Calculated properties

Q: What does r²SCAN+rVV10 give for non-crystalline Sb25Te38Se37 (remark: a learned potential made the glass)?
A: The harmonic heat capacity at 100 K is 0.187 kJ/(kg K), the harmonic heat capacity at 150 K is 0.208 kJ/(kg K), the harmonic heat capacity at 200 K is 0.217 kJ/(kg K), the harmonic heat capacity at 250 K is 0.222 kJ/(kg K), the harmonic heat capacity at room temperature is 0.224 kJ/(kg K) and the harmonic heat capacity at 400 K is 0.227 kJ/(kg K).

Task: estimate the r²SCAN+rVV10 result for non-crystalline (ZnO)0.71(SnO2)0.29 (remark: a learned potential made the glass).
Answer: harmonic heat capacity at 100 K 0.204 kJ/(kg K), harmonic heat capacity at 150 K 0.293 kJ/(kg K), harmonic heat capacity at 200 K 0.360 kJ/(kg K), harmonic heat capacity at 250 K 0.409 kJ/(kg K), harmonic heat capacity at room temperature 0.444 kJ/(kg K) and harmonic heat capacity at 400 K 0.488 kJ/(kg K)

Q: What does r²SCAN+rVV10 give for amorphous Sb35Se65 (remark: a learned potential made the glass)?
A: The harmonic heat capacity at 100 K is 0.204 kJ/(kg K), the harmonic heat capacity at 150 K is 0.233 kJ/(kg K), the harmonic heat capacity at 200 K is 0.246 kJ/(kg K), the harmonic heat capacity at 250 K is 0.253 kJ/(kg K), the harmonic heat capacity at room temperature is 0.256 kJ/(kg K) and the harmonic heat capacity at 400 K is 0.260 kJ/(kg K).

Q: What does r²SCAN+rVV10 give for non-crystalline Ge24Te22Se54 (remark: a learned potential made the glass)?
A: The harmonic heat capacity at 500 K is 0.278 kJ/(kg K) and the harmonic heat capacity at 600 K is 0.279 kJ/(kg K).

Task: estimate the r²SCAN+rVV10 result for non-crystalline Ge28Sb36Te17S19 (remark: a learned potential made the glass).
Answer: harmonic heat capacity at 100 K 0.195 kJ/(kg K), harmonic heat capacity at 150 K 0.228 kJ/(kg K), harmonic heat capacity at 200 K 0.244 kJ/(kg K), harmonic heat capacity at 250 K 0.253 kJ/(kg K), harmonic heat capacity at room temperature 0.258 kJ/(kg K) and harmonic heat capacity at 400 K 0.264 kJ/(kg K)

Task: estimate the r²SCAN+rVV10 result for non-crystalline (HfO2)0.652(Al2O3)0.087(ZrO2)0.174(SiO2)0.087 (remark: a learned potential made the glass).
Answer: harmonic heat capacity at 100 K 0.130 kJ/(kg K), harmonic heat capacity at 150 K 0.200 kJ/(kg K), harmonic heat capacity at 200 K 0.257 kJ/(kg K), harmonic heat capacity at 250 K 0.301 kJ/(kg K), harmonic heat capacity at room temperature 0.333 kJ/(kg K) and harmonic heat capacity at 400 K 0.376 kJ/(kg K)

Q: What does r²SCAN+rVV10 give for non-crystalline Si0.84Zr0.16O0.669N0.887 (remark: a learned potential made the glass)?
A: The harmonic heat capacity at 500 K is 0.823 kJ/(kg K) and the harmonic heat capacity at 600 K is 0.877 kJ/(kg K).

Q: What does r²SCAN+rVV10 give for non-crystalline (In2O3)0.342(GeO2)0.349(SiO2)0.309 (remark: a learned potential made the glass)?
A: The harmonic heat capacity at 500 K is 0.529 kJ/(kg K) and the harmonic heat capacity at 600 K is 0.551 kJ/(kg K).

Task: estimate the r²SCAN+rVV10 result for amorphous Hf63Ti20La17 oxide (remark: a learned potential made the glass).
Answer: harmonic heat capacity at 100 K 0.134 kJ/(kg K), harmonic heat capacity at 150 K 0.199 kJ/(kg K), harmonic heat capacity at 200 K 0.250 kJ/(kg K), harmonic heat capacity at 250 K 0.288 kJ/(kg K), harmonic heat capacity at room temperature 0.315 kJ/(kg K) and harmonic heat capacity at 400 K 0.350 kJ/(kg K)

Q: What does r²SCAN give for a-Fe79Co6B8P7 (remark: a learned potential made the glass)?
A: The harmonic heat capacity at 500 K is 0.468 kJ/(kg K) and the harmonic heat capacity at 600 K is 0.474 kJ/(kg K).

Q: What does r²SCAN+rVV10 give for non-crystalline Ge20Te80 (at.%) (remark: a learned potential made the glass)?
A: The harmonic heat capacity at 100 K is 0.174 kJ/(kg K), the harmonic heat capacity at 150 K is 0.193 kJ/(kg K), the harmonic heat capacity at 200 K is 0.201 kJ/(kg K), the harmonic heat capacity at 250 K is 0.206 kJ/(kg K), the harmonic heat capacity at room temperature is 0.208 kJ/(kg K) and the harmonic heat capacity at 400 K is 0.211 kJ/(kg K).

Task: estimate the r²SCAN+rVV10 result for amorphous C35Si35B30 at 2.308 g/cm³ (remark: a learned potential made the glass).
Answer: harmonic heat capacity at 100 K 0.199 kJ/(kg K), harmonic heat capacity at 150 K 0.390 kJ/(kg K), harmonic heat capacity at 200 K 0.569 kJ/(kg K), harmonic heat capacity at 250 K 0.724 kJ/(kg K), harmonic heat capacity at room temperature 0.850 kJ/(kg K) and harmonic heat capacity at 400 K 1.03 kJ/(kg K)

Q: What does r²SCAN+rVV10 give for amorphous Ti71Nb9Te20 oxide (remark: a learned potential made the glass)?
A: The harmonic heat capacity at 100 K is 0.219 kJ/(kg K), the harmonic heat capacity at 150 K is 0.338 kJ/(kg K), the harmonic heat capacity at 200 K is 0.433 kJ/(kg K), the harmonic heat capacity at 250 K is 0.504 kJ/(kg K), the harmonic heat capacity at room temperature is 0.557 kJ/(kg K) and the harmonic heat capacity at 400 K is 0.626 kJ/(kg K).

Q: What does r²SCAN+rVV10 give for amorphous Si67Zr17Al9Ca7 oxynitride with 28% N (remark: a learned potential made the glass)?
A: The harmonic heat capacity at 500 K is 0.822 kJ/(kg K) and the harmonic heat capacity at 600 K is 0.871 kJ/(kg K).

Q: What does r²SCAN+rVV10 give for non-crystalline Si18C57H25 (at.%, 2.700 g/cm3) (remark: a learned potential made the glass; the glass is under strong stress)?
A: The harmonic heat capacity at 100 K is 0.157 kJ/(kg K), the harmonic heat capacity at 150 K is 0.315 kJ/(kg K), the harmonic heat capacity at 200 K is 0.478 kJ/(kg K), the harmonic heat capacity at 250 K is 0.637 kJ/(kg K), the harmonic heat capacity at room temperature is 0.785 kJ/(kg K) and the harmonic heat capacity at 400 K is 1.04 kJ/(kg K).

Q: What does r²SCAN+rVV10 give for non-crystalline (HfO2)0.526(La2O3)0.164(Ta2O5)0.151(SrO)0.158 (remark: a learned potential made the glass)?
A: The harmonic heat capacity at 500 K is 0.344 kJ/(kg K) and the harmonic heat capacity at 600 K is 0.354 kJ/(kg K).

Q: What does r²SCAN+rVV10 give for non-crystalline (ZrO2)0.421(HfO2)0.409(La2O3)0.17 (remark: a learned potential made the glass)?
A: The harmonic heat capacity at 500 K is 0.391 kJ/(kg K) and the harmonic heat capacity at 600 K is 0.402 kJ/(kg K).

Q: What does r²SCAN+rVV10 give for non-crystalline (In2O3)0.393(GeO2)0.326(ZnO)0.193(Al2O3)0.089 (remark: a learned potential made the glass)?
A: The harmonic heat capacity at 500 K is 0.499 kJ/(kg K) and the harmonic heat capacity at 600 K is 0.516 kJ/(kg K).

Task: estimate the r²SCAN result for amorphous W58B37Ta5 (remark: a learned potential made the glass).
Answer: harmonic heat capacity at 500 K 0.191 kJ/(kg K) and harmonic heat capacity at 600 K 0.196 kJ/(kg K)

Task: estimate the r²SCAN+rVV10 result for non-crystalline Si38Se62 (remark: a learned potential made the glass).
Answer: harmonic heat capacity at 100 K 0.226 kJ/(kg K), harmonic heat capacity at 150 K 0.286 kJ/(kg K), harmonic heat capacity at 200 K 0.326 kJ/(kg K), harmonic heat capacity at 250 K 0.351 kJ/(kg K), harmonic heat capacity at room temperature 0.368 kJ/(kg K) and harmonic heat capacity at 400 K 0.388 kJ/(kg K)

Q: What does r²SCAN+rVV10 give for non-crystalline Si0.54La0.4B0.06O0.979N0.527 (remark: a learned potential made the glass)?
A: The harmonic heat capacity at 500 K is 0.551 kJ/(kg K) and the harmonic heat capacity at 600 K is 0.579 kJ/(kg K).

Task: estimate the r²SCAN result for a-Fe64Y13B23 (remark: a learned potential made the glass).
Answer: harmonic heat capacity at 500 K 0.473 kJ/(kg K) and harmonic heat capacity at 600 K 0.481 kJ/(kg K)

Task: estimate the r²SCAN+rVV10 result for amorphous Ge31Ga11Se48Te10 (remark: a learned potential made the glass).
Answer: harmonic heat capacity at 500 K 0.303 kJ/(kg K) and harmonic heat capacity at 600 K 0.305 kJ/(kg K)

Q: What does r²SCAN+rVV10 give for non-crystalline Si0.64Mg0.27Ca0.09O1.133N0.338 (remark: a learned potential made the glass)?
A: The harmonic heat capacity at 500 K is 0.979 kJ/(kg K) and the harmonic heat capacity at 600 K is 1.04 kJ/(kg K).

Q: What does r²SCAN+rVV10 give for non-crystalline Si40N35H25 (at.%, 2.564 g/cm3) (remark: a learned potential made the glass)?
A: The harmonic heat capacity at 500 K is 1.08 kJ/(kg K) and the harmonic heat capacity at 600 K is 1.17 kJ/(kg K).

Q: What does r²SCAN+rVV10 give for non-crystalline (SiO2)0.577(Al2O3)0.153(ZnO)0.196(La2O3)0.074 (remark: a learned potential made the glass)?
A: The harmonic heat capacity at 500 K is 0.744 kJ/(kg K) and the harmonic heat capacity at 600 K is 0.784 kJ/(kg K).

Task: estimate the r²SCAN+rVV10 result for non-crystalline Si0.65La0.35O0.644N0.787 (remark: a learned potential made the glass).
Answer: harmonic heat capacity at 100 K 0.174 kJ/(kg K), harmonic heat capacity at 150 K 0.262 kJ/(kg K), harmonic heat capacity at 200 K 0.336 kJ/(kg K), harmonic heat capacity at 250 K 0.398 kJ/(kg K), harmonic heat capacity at room temperature 0.448 kJ/(kg K) and harmonic heat capacity at 400 K 0.520 kJ/(kg K)

Q: What does r²SCAN+rVV10 give for amorphous In71W16Mg13 oxide (remark: a learned potential made the glass)?
A: The harmonic heat capacity at 100 K is 0.164 kJ/(kg K), the harmonic heat capacity at 150 K is 0.238 kJ/(kg K), the harmonic heat capacity at 200 K is 0.295 kJ/(kg K), the harmonic heat capacity at 250 K is 0.336 kJ/(kg K), the harmonic heat capacity at room temperature is 0.366 kJ/(kg K) and the harmonic heat capacity at 400 K is 0.404 kJ/(kg K).

Task: estimate the r²SCAN+rVV10 result for non-crystalline (Al2O3)0.67(La2O3)0.33 (remark: a learned potential made the glass).
Answer: harmonic heat capacity at 100 K 0.197 kJ/(kg K), harmonic heat capacity at 150 K 0.300 kJ/(kg K), harmonic heat capacity at 200 K 0.384 kJ/(kg K), harmonic heat capacity at 250 K 0.451 kJ/(kg K), harmonic heat capacity at room temperature 0.503 kJ/(kg K) and harmonic heat capacity at 400 K 0.572 kJ/(kg K)

Task: estimate the r²SCAN result for a-Co62Fe19Si5B14 (remark: a learned potential made the glass).
Answer: harmonic heat capacity at 500 K 0.474 kJ/(kg K) and harmonic heat capacity at 600 K 0.481 kJ/(kg K)

Q: What does r²SCAN+rVV10 give for non-crystalline (ZrO2)0.565(HfO2)0.305(La2O3)0.13 (remark: a learned potential made the glass)?
A: The harmonic heat capacity at 500 K is 0.417 kJ/(kg K) and the harmonic heat capacity at 600 K is 0.429 kJ/(kg K).

Q: What does r²SCAN+rVV10 give for non-crystalline Ge43Se40S17 (remark: a learned potential made the glass)?
A: The harmonic heat capacity at 100 K is 0.236 kJ/(kg K), the harmonic heat capacity at 150 K is 0.289 kJ/(kg K), the harmonic heat capacity at 200 K is 0.317 kJ/(kg K), the harmonic heat capacity at 250 K is 0.332 kJ/(kg K), the harmonic heat capacity at room temperature is 0.342 kJ/(kg K) and the harmonic heat capacity at 400 K is 0.352 kJ/(kg K).